Calculated properties

Crystal & Symmetry & Case & Method & Remark & Surface energy [J/m²] \\
\hline
LiSrP & P63/mmc & (11-20) surface, 6.5 Å film & PET-MAD-S 1.6 (machine-learned potential) & - & 1.02 \\
Nb$_3$Se$_4$(0001) & P6$_3$/m & 8.6 Å thick layer & DFT (PBEsol) & - & 1.16 \\
FeCoNi$_3$(010) & Cmcm & 17.3 Å thick layer & WC & doubtful: it includes the strain energy of another functional's geometry & 2.77 \\
TaNbGe(001) & Pnma & 8.4 Å thick layer & DFT (PBEsol) & - & 2.42 \\
SrCa$_2$Te$_3$(001) & Immm & 20.4 Å thick layer & vdW-DF3-opt2 & - & 0.80 \\
TiNbSi(10$\bar{1}$0) & P$\bar{6}$2m & 5.9 Å thick layer & mBEEF & doubtful: it includes the strain energy of another functional's geometry & 2.55 \\
CaCu$_2$GeS$_4$(100) & I$\bar{4}$2m & 11.6 Å thick layer & r2SCAN+rVV10 & - & 0.80 \\
CrRh$_8$(100) & I4/mmm & 8.0 Å thick layer & HISS & doubtful: it includes the strain energy of another functional's geometry & 2.58 \\
Sc$_2$Rh$_4$Pt$_2$B(101) & I4/mmm & 9.2 Å thick layer & DFT (PBEsol) & - & 2.33 \\
RhZnSn(110) & F$\bar{4}$3m & 8.6 Å thick layer & HISS & doubtful: it includes the strain energy of another functional's geometry & 1.13 \\
TiV$_5$(100) & Cmmm & 6.4 Å thick layer & DFT (PBEsol) & - & 2.50 \\
Ag$_2$PdSn(11$\bar{2}$0) & P$\bar{6}$m2 & 9.0 Å thick layer & DFT-LDA & doubtful: it includes the strain energy of another functional's geometry & 0.80 \\
Ta$_3$Ni$_2$(110) & I4/mmm & 4.5 Å thick layer & hybrid DFT (HSE06) & doubtful: it includes the strain energy of another functional's geometry & 2.52 \\
TiPo(11$\bar{2}$0) & P6$_3$/mmc & 5.6 Å thick layer & TM & doubtful: it includes the strain energy of another functional's geometry & 0.80 \\
LaPdP(11$\bar{2}$0) & P6$_3$/mmc & 8.5 Å thick layer & DFT (PBEsol) & - & 1.38 \\
Fe$_3$Ni$_4$Ga(100) & I4/mmm & 7.1 Å thick layer & DFT (PBEsol) & - & 2.47 \\